{"compound": "capture of a free electron by vapor-phase FeBr2(CO)2 with dissociation to FeBr2(CO)⁻ + CO", "method": "r²SCAN-D4//ωB97X-D3(BJ)", "remark": "not checked against measurements", "thermochemical threshold energy at 0 K [eV]": -2.09}
{"compound": "gas-phase dissociative ionization e⁻ + Ir(allyl)(CO) → Ir(CO) + allyl⁺ + 2 e⁻", "method": "ωB97M-V//ωB97X-D3(BJ)", "remark": "not checked against measurements", "thermochemical threshold energy at 0 K [eV]": 10.89}
{"compound": "dissociative attachment process e + AlH2(NH2) → H + AlH(NH2)⁻ in the gas phase", "method": "r²SCAN-D4//ωB97X-D3(BJ)", "remark": "not checked against measurements", "thermochemical threshold energy at 0 K [eV]": 2.67}
{"compound": "gas-phase dissociative ionization e⁻ + AlH2(nPr) → AlH2 + nPr⁺ (rearranged) + 2 e⁻", "method": "PBE0-D3(BJ)//ωB97X-D3(BJ)", "remark": "not checked against measurements", "thermochemical threshold energy at 0 K [eV]": 10.30}
{"compound": "dissociative electron attachment to gas-phase GeH3(SH) forming SH⁻ and GeH3", "method": "CCSD(T)//ωB97X-D3(BJ)", "remark": "not checked against measurements", "thermochemical threshold energy at 0 K [eV]": 1.04}
{"compound": "gas-phase ion-pair formation e⁻ + ZnCl(Me-amd) → Zn(Me-amd)⁺ + Cl⁻ + e⁻", "system": "Me-amd: N,N'-dimethylacetamidinato", "method": "B2GP-PLYP-D3(BJ)//ωB97X-D3(BJ)", "remark": "not checked against measurements", "thermochemical threshold energy at 0 K [eV]": 7.62}
{"compound": "gas-phase ion-pair formation e⁻ + GeCl3(NHMe) → GeCl3⁻ + NHMe⁺ (rearranged) + e⁻", "method": "ωB97M-V//ωB97X-D3(BJ)", "remark": "not checked against measurements", "thermochemical threshold energy at 0 K [eV]": 5.36}
{"compound": "gas-phase dissociative ionization e⁻ + MoO2Cl2(SMe2) → MoO2Cl2⁺ + Me2S + 2 e⁻", "method": "B2GP-PLYP-D3(BJ)//ωB97X-D3(BJ)", "remark": "not checked against measurements", "thermochemical threshold energy at 0 K [eV]": 12.65}
{"compound": "gas-phase dissociative electron attachment e⁻ + InMe2(nPr) → InMe(nPr)⁻ + CH3", "method": "PBE0-D3(BJ)//ωB97X-D3(BJ)", "remark": "not checked against measurements", "thermochemical threshold energy at 0 K [eV]": 1.44}
{"compound": "gas-phase electron–BClBr2 collision process yielding the BClBr⁺ fragment ion, a neutral Br atom and 2 free electrons", "method": "r²SCAN-D4//ωB97X-D3(BJ)", "remark": "not checked against measurements", "thermochemical threshold energy at 0 K [eV]": 11.50}
{"compound": "the gas-phase dissociative ionization e⁻ + IrCp(NMe3) → Ir(NMe3)⁺ (rearranged) + Cp + 2 e⁻", "method": "B2GP-PLYP-D3(BJ)//ωB97X-D3(BJ)", "remark": "not checked against measurements", "thermochemical threshold energy at 0 K [eV]": 9.51}
{"compound": "dissociative attachment process e + MoHCl2 → H + MoCl2⁻ in the gas phase", "method": "PBE0-D3(BJ)//ωB97X-D3(BJ)", "remark": "not checked against measurements", "thermochemical threshold energy at 0 K [eV]": 0.00}
{"compound": "gas-phase dissociative ionization e⁻ + Ir(allyl)(CO)3 → Ir(CO)3 + allyl⁺ + 2 e⁻", "method": "r²SCAN-D4//ωB97X-D3(BJ)", "remark": "not checked against measurements", "thermochemical threshold energy at 0 K [eV]": 10.93}
{"compound": "the gas-phase ion-pair formation e⁻ + SnH(NH2) → Sn(NH2)⁺ + H⁻ + e⁻", "method": "PBE0-D3(BJ)//ωB97X-D3(BJ)", "remark": "not checked against measurements", "thermochemical threshold energy at 0 K [eV]": 8.65}
{"compound": "dissociative attachment process e + TeO2Br → Br + TeO2⁻ in the gas phase", "method": "PBE0-D3(BJ)//ωB97X-D3(BJ)", "remark": "not checked against measurements", "thermochemical threshold energy at 0 K [eV]": -1.32}
{"compound": "electron-impact fragmentation of WClBr3 gas into the cation WClBr2⁺ and the atomic anion Br⁻", "method": "ωB97M-V//ωB97X-D3(BJ)", "remark": "not checked against measurements; a ground state's spin is unsure", "thermochemical threshold energy at 0 K [eV]": 8.05}
{"compound": "fragmentation of gaseous Ga(O2CH) into Ga⁻ and O2CH upon electron attachment", "method": "ωB97M-V//ωB97X-D3(BJ)", "remark": "not checked against measurements; an atom's spin-orbit lowering may be too small", "thermochemical threshold energy at 0 K [eV]": 4.64}
{"compound": "gas-phase dissociative electron attachment e⁻ + RuMe2 → RuMe⁻ + CH3", "method": "r²SCAN-D4//ωB97X-D3(BJ)", "remark": "not checked against measurements", "thermochemical threshold energy at 0 K [eV]": 1.53}
{"compound": "gas-phase ion-pair formation e⁻ + Mo(NtBu)2(NH2)2 → Mo(NtBu)(NH2)2⁻ + NtBu⁺ (rearranged) + e⁻", "method": "PBE0-D3(BJ)//ωB97X-D3(BJ)", "remark": "not checked against measurements", "thermochemical threshold energy at 0 K [eV]": 10.08}
{"compound": "Cl⁻ production by DEA to gas-phase AlCl(NH2) with Al(NH2) as the neutral fragment", "method": "ωB97M-V//ωB97X-D3(BJ)", "remark": "not checked against measurements", "thermochemical threshold energy at 0 K [eV]": -0.42}
{"compound": "dissociative electron ionisation of isolated MgH(OH) (products: MgH, OH⁺, 2 e⁻)", "method": "r²SCAN-D4//ωB97X-D3(BJ)", "remark": "not checked against measurements", "thermochemical threshold energy at 0 K [eV]": 17.54}
{"compound": "the gas-phase dissociative ionization e⁻ + PH2(NCO) → PH2⁺ + NCO + 2 e⁻", "method": "PBE0-D3(BJ)//ωB97X-D3(BJ)", "remark": "not checked against measurements", "thermochemical threshold energy at 0 K [eV]": 13.54}
{"compound": "dissociative electron ionisation of isolated CHF2CF2CH2F (products: CH2FCF2, CHF2⁺, 2 e⁻)", "system": "parent molecule: 1,1,2,2,3-pentafluoropropane", "method": "CCSD(T)//ωB97X-D3(BJ)", "thermochemical threshold energy at 0 K [eV]": 12.69}
{"compound": "the gas-phase dissociative ionization e⁻ + Hf(OH) → Hf⁺ + OH + 2 e⁻", "method": "r²SCAN-D4//ωB97X-D3(BJ)", "remark": "not checked against measurements; an atom's spin-orbit lowering may be too small", "thermochemical threshold energy at 0 K [eV]": 12.17}
{"compound": "gas-phase ion-pair formation e⁻ + SiMe3(NHMe) → SiMe3⁻ + NHMe⁺ (rearranged) + e⁻", "method": "r²SCAN-D4//ωB97X-D3(BJ)", "remark": "not checked against measurements", "thermochemical threshold energy at 0 K [eV]": 9.51}
{"compound": "gas-phase dissociative ionization e⁻ + W(tBu)F5 → WF5 + tBu⁺ + 2 e⁻", "method": "r²SCAN-D4//ωB97X-D3(BJ)", "remark": "not checked against measurements", "thermochemical threshold energy at 0 K [eV]": 8.62}
{"compound": "gas-phase reaction e + FeBr2(CO)2 → FeBr(CO)2 + Br⁺ + 2e", "method": "PBE0-D3(BJ)//ωB97X-D3(BJ)", "remark": "not checked against measurements; a ground state's spin is unsure", "thermochemical threshold energy at 0 K [eV]": 14.46}
{"compound": "H⁻ production by DEA to gas-phase SrH2 with SrH as the neutral fragment", "method": "B2GP-PLYP-D3(BJ)//ωB97X-D3(BJ)", "remark": "not checked against measurements", "thermochemical threshold energy at 0 K [eV]": 1.75}
{"compound": "gas-phase dissociative ionization e⁻ + Al(C5Me5)Me → Al(C5Me5) + CH3⁺ + 2 e⁻", "method": "ωB97M-V//ωB97X-D3(BJ)", "remark": "not checked against measurements", "thermochemical threshold energy at 0 K [eV]": 10.74}
{"compound": "gas-phase reaction e + CH2 → CH + H⁺ + 2e", "method": "CCSD(T)//ωB97X-D3(BJ)", "remark": "not checked against measurements", "thermochemical threshold energy at 0 K [eV]": 17.88}
{"compound": "gas-phase reaction e + AlF3(C2H4) → AlF2(C2H4) + F⁺ + 2e", "method": "r²SCAN-D4//ωB97X-D3(BJ)", "remark": "not checked against measurements", "thermochemical threshold energy at 0 K [eV]": 23.58}
{"compound": "gas-phase dissociative ionization e⁻ + 4-FC6H4NH2 → C6H4F (SMILES Fc1cc[c]cc1) + NH2⁺ + 2 e⁻", "system": "parent molecule: 4-fluoroaniline", "method": "r²SCAN-D4//ωB97X-D3(BJ)", "thermochemical threshold energy at 0 K [eV]": 15.24}